Task: estimate the PBEsol ΔSCF on r2SCAN geometries result for a sulfur–aluminum defect pair (S(Ge)–Al(Ge)) in α-Ge (at the measured lattice, charge +1, atom: Ge with 3 Ge at 2.43 to 2.46 Å and 1 Al at 2.45 Å, 2.5 Å from the defect) (remark: such values missed their lab check; one k-point can split like atoms by about 0.3 eV).
Answer: Ge 2p XPS chemical shift relative to the defect-free host -0.15 eV

Q: What does PBEsol ΔSCF on r2SCAN geometries give for a hydrogen–germanium defect pair (Hᵢ–Ge(Y)) in cubic Y₂O₃ (charge 0, on the Y site with 6 O at 2.28 Å, atom: Ge with 3 O at 1.89 to 2.00 Å, part of the defect) (remark: such values missed their lab check)?
A: The Ge 2p XPS chemical shift vs. Ge on the Y site (q = +1) is -1.29 eV.

Q: What does HSE06 ΔSCF give for a Ge atom (bonded to 1 H at 1.67 Å, 2 Si at 2.37 Å and 1 Ge at 2.41 Å; bonded to the added H; 5.9 Å into the Si0.75Ge0.25 from the interface) at interstitial H (charge +1; 6.8 Å into the Si0.75Ge0.25 from the interface) in a stack of SiO₂/Si₀.₇₅Ge₀.₂₅(001) strained to Si (remark: atoms' shifts narrowly missed their lab check; one small model of the interface; the alloy is an ordered stand-in)?
A: The EB(Ge 2p) − ⟨EB⟩(Ge 2p inside defect-free Si₀.₇₅Ge₀.₂₅) is 1.10 eV.

Q: What does r2SCAN ΔSCF on HSE06 geometries give for a Ge atom (bonded to 4 O at 1.65 to 1.81 Å; 1.7 Å from the defect's centre; 4.2 Å into the amorphous GeO2 from the interface) at an O dangling bond (backed by one Ge) (charge -1; 5.1 Å into the amorphous GeO2 from the interface) in a stack of GeO₂/Ge(001) stack (remark: atoms' shifts narrowly missed their lab check; one small model of the interface)?
A: The XPS binding-energy shift of Ge 2p from the same atom's defect-free value is -1.95 eV.

Q: What does HSE06 ΔSCF give for a Ge atom (bonded to 2 Si at 2.38 Å and 2 Ge at 2.42 to 2.44 Å; 4.4 Å from the defect's centre; 0.7 Å into the Si0.5Ge0.5 from the interface) at interstitial H (charge -1; 0.5 Å into the Si from the interface) in a stack of fully strained Si₀.₅Ge₀.₅ epilayer on (001)-oriented silicon (remark: atoms' shifts narrowly missed their lab check; one small model of the interface)?
A: The EB(Ge 2p) − ⟨EB⟩(Ge 2p inside defect-free Si₀.₅Ge₀.₅) is -0.22 eV.

Task: estimate the r2SCAN ΔSCF result for a silicon–germanium defect pair (Si(Al)–Ge(Al)) in wurtzite AlN in P6₃mc (charge -2, atom: Ge with 3 N at 2.10 to 2.51 Å and 2 Al at 2.68 Å, part of the defect) (remark: such values missed their lab check).
Answer: Ge 2p XPS chemical shift vs. Ge on the Al site (q = +1) -4.74 eV, Ge 2p BE shift due to initial-state effects, relative to the Ge-on-Al defect at q = +1 -4.15 eV and core-hole screening contribution to the Ge 2p binding-energy shift with respect to substitutional Ge_Al with charge +1 -0.59 eV

Task: estimate the r2SCAN ΔSCF result for hafnium on the germanium site in alpha-quartz GeO₂ (charge 0, atom: Ge with 4 O at 1.73 to 1.76 Å, 3.3 Å from the defect) (remark: such values missed their lab check).
Answer: Ge 2p XPS chemical shift relative to the defect-free host -0.19 eV, initial-state Ge 2p binding-energy shift with respect to the pristine crystal -0.18 eV and final-state contribution to the Ge 2p core-level shift relative to the perfect crystal -0.01 eV